Calculated properties

[SevenNet-l3i5 (machine-learned potential)] ZnGeCSe [I2_12_12_1], +1.5% biaxial strain in the (100) plane: energy difference ΔE with respect to the unstrained lattice = 2.579 meV per atom, average in-plane normal stress (+ tensile, − compressive) = 1.563 GPa
[DFT (LDA)] In3AlPAs3 [R3m], -0.75% biaxial strain in the (0001) plane: lattice strain perpendicular to the (0001) planes = 0.458 %
[PET-OMat-S (machine-learned potential)] TiTaVN3 [Imm2]: enthalpy of formation = -1.27 eV atom⁻¹
[DFT-PBEsol] AgInCuSn [Pm], -2.4% biaxial strain in the (001) plane: average DOS within approximately ±0.2 eV of the Fermi level = 0.344 states/eV per atom, energy difference ΔE with respect to the unstrained lattice = 6.429 meV per atom